[r²SCAN] In2AlNAs2 [P3m1], (11-20)-oriented surface, 7.9 Å film: average nearest-neighbor distance ⟨dNN⟩ = 2.283 Å, vertical distance between the film's topmost and bottommost nuclei = 7.107 Å, minimum nearest-neighbour distance = 2.082 Å
[r2SCAN+D3(BJ)] AgBiSF2 [Cmcm], (110)-oriented surface, 11.0 Å film: E_vac − E_VBM = 6.1 eV
[HSE12s] Ca2Rh3AgO8 [R3m], neutral O vacancy (next to 1 Ca, 3 O and 3 Rh), 56-atom cell: calculated widest gap in the density of states around EF = 1.640 eV
[r²SCAN] MgZn6Ga2 [Immm]: N(E) within ~0.2 eV of EF = 0.303 states/eV per atom